Computed values

At the r2SCAN level, an In atom (bonded to 5 O and 1 H; to 6 O without the defect; 1.80 Å from the defect) at an O vacancy holding one H (charge -1; as H on metal; the missing O was bonded to 2 In, 1 Ga and 1 Zn; nearest metals Zn at 1.6 Å, In at 2.0 Å, In at 2.7 Å, Ga at 3.3 Å and Zn at 3.4 Å) in low-density amorphous InGaZnO$_{4}$ (5.53 g/cm³) (remark: such values missed their lab check, which had only other elements; a learned potential made the glass; metals trap two of the electrons, and in HSE06 such forms are almost never as stable as charge +1; includes a lasting rearrangement of the glass) shows an indium-115 quadrupolar coupling C_Q of -292 MHz and an electric-field-gradient (EFG) asymmetry η of 0.37.